{"compound": "Mn2CoPd8", "space_group": "C2/m", "method": "MVS", "average DOS within approximately ±0.4 eV of the Fermi level [states/eV per atom]": 0.720, "spin polarization around the Fermi energy [%]": -38.75, "largest atomic spin magnetic moment [μB]": 4.116}
{"compound": "La5Ga2Sn", "space_group": "I4/mcm, #140", "system": "neutral interstitial hydrogen atom, calculated in a cell of 32 atoms", "method": "SG4", "average DOS within approximately ±0.4 eV of the Fermi level [states/eV per atom]": 1.129}
{"compound": "Nb3WMo6", "space_group": "P2_1/m, #11", "method": "optB88-vdW", "average DOS within approximately ±0.4 eV of the Fermi level [states/eV per atom]": 0.541}
{"compound": "Mg3Au2Ge4", "space_group": "C2/m, #12", "method": "DFT (PBEsol)", "remark": "doubtful", "average DOS within approximately ±0.4 eV of the Fermi level [states/eV per atom]": 0.314}
{"compound": "γ-TiAl", "space_group": "P4/mmm", "system": "As substituting for Al, 6.25% As", "method": "r2SCAN meta-GGA", "average DOS within approximately ±0.4 eV of the Fermi level [states/eV per atom]": 0.754}
{"compound": "SrMgAu5", "space_group": "I-4m2, #119", "method": "OFR2", "average DOS within approximately ±0.4 eV of the Fermi level [states/eV per atom]": 0.332}
{"compound": "Ir2NiO6", "space_group": "P4_2/mnm, #136", "method": "HSE12s", "average DOS within approximately ±0.4 eV of the Fermi level [states/eV per atom]": 0.212, "spin polarization around the Fermi energy [%]": 60.35, "largest atomic spin magnetic moment [μB]": 1.748}
{"compound": "Ru3PtPd2Si3", "space_group": "Pm, #6", "method": "rev-vdW-DF2", "average DOS within approximately ±0.4 eV of the Fermi level [states/eV per atom]": 0.703}